DFT results

1. LiFeO3 (No. 148): r²SCAN largest on-site spin moment 2.458 μB
2. CrIr2Te4 (No. 12): HSE12s largest on-site spin moment 3.878 μB
3. Cd3MnS3Se (Amm2): GGA-PBEsol largest on-site spin moment 4.255 μB, magnetocrystalline anisotropy energy E_MCA (positive favors an easy axis) -0.002 meV per atom, Ku -0.010 MJ/m³, orbital magnetic moment μL of the most magnetic species 0.003 μB
4. Mn3Co4Pd (No. 115): r²SCAN (remark: doubtful) largest on-site spin moment 3.964 μB
5. anhydrous copper nitroprusside (FeCuC5N6O), -0.8% (110) biaxial strain: MS1 largest on-site spin moment 0.742 μB
6. VSb3Te8 (No. 166): HSE06+D3(BJ) largest on-site spin moment 2.098 μB
7. CrMn2Br6 (C2/m): HSE06 largest on-site spin moment 4.546 μB
8. NaBaVF6 (No. 149), +1% biaxial strain parallel to (0001), zero out-of-plane strain: HSE06 largest on-site spin moment 1.870 μB, strain energy Es 0.676 meV per atom, mean in-plane normal stress in the tension-positive convention 1.104 GPa